| Crystal | Space group | Case | Functional | Result |
|---|---|---|---|---|
| Y3Fe8Ni | R-3m | - | r2SCAN+rVV10 | density of states within about 0.4 eV of the Fermi level 0.670 states/eV per atom; spin polarisation near the Fermi level -47.61 %; largest spin moment on one atom 2.707 μB |
| Ca2Cu4Ga3Si | P-4m2 | Au atom occupying a Cu lattice site (site 1 of 3), 12.5% Au | r²SCAN | density of states within about 0.4 eV of the Fermi level 0.379 states/eV per atom |
| L12 TiPd3 | Pm-3m | Cd substituting for Ti, 1 in 8 | r²SCAN | substitution energy 0.71 eV |
| Sr8N4O | F-43m | (001) surface, 5.4 Å film | PBEsol | surface energy 0.41 J/m² |